Calculated properties

We ran r2SCAN on a Zn atom (bonded to 5 O; 3.61 Å from the defect) at an O vacancy holding two H (charge 0; as two H on metals; the missing O was bonded to 2 In, 1 Ga and 1 Zn; nearest metals Ga at 2.0 Å, In at 2.4 Å, Zn at 2.4 Å, In at 2.5 Å and In at 3.2 Å) in non-crystalline In–Ga–Zn oxide with [In]:[Ga]:[Zn] = 4:1:1 (remark: such values missed their lab check; a learned potential made the glass) and found that its ⁶⁷Zn C_Q is 31.5 MHz and its EFG asymmetry parameter η is 0.41. We ran LAK on r2SCAN geometries on Ge (Fd-3m) doped with 0.463 at.% substitutional N (2.0×10²⁰ cm⁻³) (periodic arrangement of neutral dopant atoms, undoped bulk r2SCAN cell dimensions, without spin-orbit coupling, E_CBM evaluated at L) (remark: not checked against measurements) and found that its total magnetic moment per dopant is 0.79 μB, its N magnetic moment is 0.02 μB and its magnetic moment on the nearest neighbors of N is 0.20 μB. When Hf(CH3NCH2)(N(CH3)2) adsorbed on Si-terminated HfSi(210) (axes b < c < a) is calculated with optB88-vdW//rev-vdW-DF2 (remark: the same calculation in rev-vdW-DF2 missed its lab check), the formation energy ΔEf with respect to solid hafnium and gaseous CH₄, NH₃ and H₂ is 1.43 eV. When the reaction Ru(PhEt)(Et-chd) → Ru(PhEt)* + Et-chd* (Ru(PhEt)(Et-chd) = (1-ethyl-1,4-cyclohexadiene)(ethylbenzene)ruthenium) at a full inhibitor layer of butylphosphonic acid (bound by BuPO3H2 → PC4H10O3* + ½ H2; 5.7 per nm²), less one molecule per cell, on bare Ru(0001) (1.57 nm² cell, gas at 10 Pa) is calculated with transition-state theory on r2SCAN+rVV10 (remark: not checked against measurements; from a constrained structure, not a true saddle; the inhibitors move aside, over an unknown barrier; the reference layer relaxed to a lower form; with estimated vibrations), the log10 of the frequency factor for reaction of the adsorbed molecule in s⁻¹ at 250 °C is 15.0 and the log10(k/s⁻¹) from the adsorbed state at 250 °C is -57.7. We ran scalar-relativistic PBE0 on an isolated Li⁰–Ge⁰ atom pair (lowest state found, E(AB) − E(A) − E(B)) (remark: not checked against measurements) and found that its interatomic potential energy U(r) at r = 1.3 Å is 7.006 eV, its interatomic potential energy U(r) at r = 1.4 Å is 4.887 eV, its interatomic potential energy U(r) at r = 1.5 Å is 3.037 eV, its interatomic potential energy U(r) at r = 1.6 Å is 1.564 eV, its interatomic potential energy U(r) at r = 1.8 Å is -0.297 eV and its interatomic potential energy U(r) at r = 2 Å is -1.217 eV. We ran r2SCAN on Si migration by the vacancy mechanism in NiSi (Pnma) (self-diffusion, axes b < a < c, rich limits set by the pure elements or spontaneous vacancies, ignoring other compounds) (remark: this method missed its lab check; diffusion in real samples may be far faster) and found that its Ea for diffusion, equilibrium cv, Ni-rich is 2.10 eV and its Ea for diffusion, equilibrium cv, Si-rich is 3.05 eV. We ran B2GP-PLYP-D3(BJ)//ωB97X-D3(BJ) on gaseous OsCp⁻ (triplet, anion of: (cyclopentadienyl)osmium) (remark: a ground state's spin is unsure) and found that its ΔEel(triplet → quintet) is 0.40 eV. We ran harmonic transition-state theory on optB88-vdW//rev-vdW-DF2 on AlHCl* → AlH* + Cl* on Al/Ir-terminated IrAl(110) (remark: the same calculation in rev-vdW-DF2 missed its lab check on barriers; a bond is so stretched that an adsorbate may be little more than its pieces) and found that its log10 of the rate constant of the forward reaction in s⁻¹ at 200 °C is 1.3, its log10 of the rate constant of the forward reaction in s⁻¹ at 300 °C is 3.2 and its log10 of the rate constant of the forward reaction in s⁻¹ at 400 °C is 4.5. When the band of the Si-H stretch of SiH bonded to Ge and two Si (one mode per cell) at the reacting site before the step Si2H6(g) → Si2H5* + H* (at two bonded surface atoms (bare Ge and bare Ge)) on otherwise H-saturated Si(110) surface (cell covering 1.3 square nanometres) is calculated with PBEsol, the vibrational frequency in the harmonic approximation is 2061 cm-1. When Sb on Ge's site in diamond-cubic Ge (Fd-3m) (charge +1, no free-carrier scattering, 1e20 defects/cm³) is calculated with HSE06 (partly with r2SCAN force constants) + T-matrix and Boltzmann transport (remark: the same calculation in r2SCAN missed its lab check on dopants that give free carriers), the lattice thermal conductivity κL at 300 K in the mass-only approximation for defect scattering is 57.6 W/(m·K) and the lattice thermal conductivity at 300 K with defect scattering from force-constant changes only is 63.4 W/(m·K). We ran r2SCAN+rVV10 on one Y atom on free-standing pristine hexagonal bilayer SiO2 (where it lands) and found that its Bader charge of Y is 1.02 e, its Hirshfeld spin moment of Y is 0.14 μB, its N↑ − N↓ is 1 μB and its nearest-neighbour Y–O distance is 2.52 Å. When a cobalt substitutional on hafnium in monoclinic HfO₂ (charge +1, spin 1, about C1 symmetry, nucleus: O with 3 Hf at 2.04 to 2.17 Å, 4.01 Å from the atom with the most spin) is calculated with PBEsol on HSE06 geometries (remark: a lower, rearranged state exists; the ground state is unsure; another electronic state than HSE06's), the a_iso(¹⁷O) is -2.20 MHz, the ¹⁷O axial hyperfine parameter b with A∥ = a + 2b is -4.17 MHz, the quadrupolar coupling constant χ of oxygen-17 is 0.96 MHz and the Voronoi spin population of the atom is 0.052 electrons. We ran r2SCAN on interstitial carbon in Mo (Im3̄m) (energetically preferred site, surrounded by 6 Mo, C chemical potential set by diamond) (remark: this method missed its lab check on heats of solution) and found that its dissolution energy neglecting zero-point vibrations is 1.42 eV. When the gas-phase reaction Ru(acac)3 + H2 → RuH(acac)2 + Hacac (acac: acetylacetonato) is calculated with PBE0-D3(BJ) (remark: not checked against measurements; oxidative addition wasn't searched), the apparent enthalpy barrier of the single step at 298 K, relative to infinitely separated reactants is 93.9 kJ mol⁻¹ and the Eyring activation entropy of one step at 298 K and 1 bar, with separated reactants as reference is -106 J/(mol K). We ran DD-PBE0 on HSE06 geometries on an oxygen substitutional on carbon in 3C-SiC (F4̄3m) (3C polytype, charge +1, spin 1/2, about Td symmetry, nucleus: Si with 3 C at 1.84 Å and 1 O at 2.02 Å, with the most spin, mean of 4 alike) (remark: the cell is far too small for this state) and found that its Voronoi spin population of the atom is 0.039 electrons. We ran optB88-vdW//rev-vdW-DF2 on the elementary step CCHCHC(C)CC* + * → CCHCHC(C)C* + C* on Ir(211) (remark: not checked against measurements) and found that its reaction energy with each species adsorbed separately is -0.15 eV. When a C atom (in C8H22MoN4; bonded to 2 H and N, and to 3 W of the surface; one of 2 alike) of reacted Mo(NMe2)4 (split into C8H22MoN4 (on W) and 2 × H (on W)) on bare W(110) surface (coverage = 0.88/nm2) is calculated with PBEsol ΔSCF on r2SCAN+rVV10 geometries (remark: not checked against measurements; other products may be lower), the core-level C 1s binding-energy shift (relative to C bonded to 3 H and N in gaseous Mo(NMe2)4, after adding the adsorbate-free surface's work function) is -0.41 eV. We ran rev-vdW-DF2 on the reaction Al(CH3CH(CH2)CH3)* + H* → Al* + CH3CH(CH3)CH3* on Al-terminated θ-CuAl2(001) and found that its Al-C bond length in the transition state (breaking bond) is 2.27 Å, its forming C-H bond distance at the TS is 1.50 Å, its ν_imag of the transition state (magnitude, slab frozen) is 1211 cm-1, its total net Bader charge of the adsorbed species in the TS geometry is -0.28 e and its change in forward activation energy on including zero-point energy is -0.01 eV. We ran CCSD(T)//ωB97X-D3(BJ) on the gas-phase DEA channel TiF(OH)₃ + e⁻ → TiF(OH)₂⁻ + OH (remark: not checked against measurements; spin-contaminated) and found that its minimum energy thermochemically required for the reaction at 0 K is 4.18 eV. When two H at a single O vacancy site in amorphous In Ga oxide with In and Ga in the atomic ratio 1:2 (averaged across sites) is calculated with HISS + transition-state theory with r2SCAN prefactors (remark: a learned potential made the glass; not checked against measurements; a larger cell would probably lower r2SCAN's barrier at some sites), the log10(Γ/s⁻¹) of the minimum-barrier 2 H(metal) → H(metal) + hydroxyl transition, q = 0, T = 100 °C is -6.5, the log10(Γ/s⁻¹) of the minimum-barrier 2 H(metal) → H(metal) + hydroxyl transition, q = 0, T = 250 °C is -0.9 and the log10(Γ/s⁻¹) of the minimum-barrier 2 H(metal) → H(metal) + hydroxyl transition, q = 0, T = 400 °C is 2.3. We ran r2SCAN on an O atom (bonded to 1 In and 2 Ga at 1.84 to 2.14 Å) in amorphous-phase InGaZnO₄ (sample 7, generated by quenching, no defect introduced) (remark: such values missed their lab check; a learned potential made the glass) and found that its ¹⁷O quadrupolar coupling constant C_Q is 3.84 MHz and its EFG asymmetry parameter η is 0.71. We ran RPBE + Boltzmann transport on RuSb (Pnma) (remark: the same calculation in r2SCAN missed its lab check; the mean free path is too short for Boltzmann transport to be reliable) and found that its ρa(373 K), phonon-limited is 146 μΩ·cm, its electrical resistivity due to phonon scattering at 373 K, current along b is 50.2 μΩ·cm, its c-axis phonon-limited resistivity at 373 K is 103 μΩ·cm and its orientationally averaged phonon-limited resistivity at 373 K is 82.2 μΩ·cm. We ran rev-vdW-DF2//PBE0-D3(BJ) on the gas-phase reaction Al(CH3CH(CH2)CH3)2(CH2CHCH2) → AlH(CH3CH(CH2)CH3)(CH2CHCH2) + CH3C(CH2)CH3 (remark: the same calculation in ωB97M-V missed its lab check on main-group barriers; a bond opens before this saddle, over an unknown barrier) and found that its activation enthalpy of an individual reaction step at 298 K is 91.9 kJ mol⁻¹. We ran r2SCAN on the In vacancy in InP (charge state -3) (remark: a lower structure may have been missed; this charge state may not be the stable one) and found that its radial distance r from the vacancy site to each of the 4 nearest P atoms is 2.25 Å. When Si–O bond cleavage in SiH(OH)₂–OSiH₃ (HSQ cluster model) by H2O in aqueous solution (in neat water with 3 additional explicit waters, associative route) is calculated with DLPNO-CCSD(T)/CBS//B3LYP-D4 plus ωB97M-V/SMD solvation (remark: this method missed its lab check; the change with temperature is unreliable), the lg(k/s⁻¹) per bond from Eyring theory in pure H2O at 80 °C is -2.6 and the lg(k/s⁻¹) per bond from Eyring theory in pure H2O at 160 °C is -1.6. When a Si atom (bonded to 3 O and C) of gaseous trimethoxy(phenyl)silane (SiPh(OMe)3) (free gas-phase molecule) is calculated with r2SCAN+rVV10, the min. Si-O bond distance is 1.63 Å, the longest Si–O bond length is 1.64 Å and the Si–C bond length is 1.85 Å. When the reaction [C6H5N]H* + HfCl4 → [C6H5N]HfCl3* + HCl at a full inhibitor layer of aniline (bound by aniline + OH* → C6H6N* + H2O; 2.3 per nm²), less one molecule per cell, on hydroxylated monoclinic ZrO₂ (1̄11) surface with a bridging OH density of 4.5 nm⁻² (1.33 nm² surface unit cell, gas-phase pressure of 10 Pa) is calculated with transition-state theory on r2SCAN+rVV10 (remark: not checked against measurements; a higher saddle may lie on the way; from a constrained structure, not a true saddle; with estimated vibrations), the log10 of the frequency factor for reaction of the adsorbed molecule in s⁻¹ at 250 °C is 13.1 and the log10(k/s⁻¹) from the adsorbed state at 250 °C is -1.8. When H⁻ production by DEA to gas-phase CHCl₂Br with CCl₂Br as the neutral fragment is calculated with CCSD(T)//ωB97X-D3(BJ) (remark: not checked against measurements), the minimum energy thermochemically required for the reaction at 0 K is 3.25 eV. When gaseous Rh(acac)2 (name: bis(acetylacetonato)rhodium) is calculated with binary-encounter-Bethe (BEB) theory on Hartree-Fock orbitals with an ωB97M-V threshold (remark: not checked against measurements; Hartree-Fock's electronic state may differ from DFT's), the electron-impact ionisation rate coefficient for Maxwellian electrons at kT = 2 eV is 8.4e-16 m³/s, the electron-impact ionisation rate coefficient for Maxwellian electrons at kT = 3 eV is 5.9e-15 m³/s, the electron-impact ionisation rate coefficient for Maxwellian electrons at kT = 5 eV is 3.7e-14 m³/s and the electron-impact ionisation rate coefficient for Maxwellian electrons at kT = 10 eV is 2e-13 m³/s. We ran r2SCAN+SOC on Pt₂LaB (P6₂22) (r2SCAN-relaxed structure) and found that its average Fermi velocity is 4.11 ×10⁵ m/s. We ran HSE06 on La3Pd4Zn4 (Immm) (r2SCAN structure, axes a < b < c) and found that its resistivity–mean free path product for transport along a, constant-λ approximation is 13.3 ×10⁻¹⁶ Ω m², its ρ₀λ product along b (constant mean free path approximation) is 19.6 ×10⁻¹⁶ Ω m², its c-axis ρ₀λ figure of merit in the constant-mean-free-path approximation is 24.7 ×10⁻¹⁶ Ω m² and its ρλ product (constant mean free path, from the direction-averaged conductivity) is 18.0 ×10⁻¹⁶ Ω m². When the reaction O-H* + SiMe2(NMe2)2 → O-SiMe2(NMe2)* + HNMe2 (first ligand exchange) on α-cristobalite SiO₂(101) with 4.9 Q3 silanols (single Si-OH) per nm² (cell cross-section 1.63 nm² parallel to the surface) is calculated with HSE06-D3(BJ)//r2SCAN+rVV10 (remark: r2SCAN+rVV10 missed its lab check on barriers; a higher saddle may lie on the way), the transition-state energy relative to the adsorbed state is 0.59 eV and the ETS − E(separated reactants) is -0.41 eV.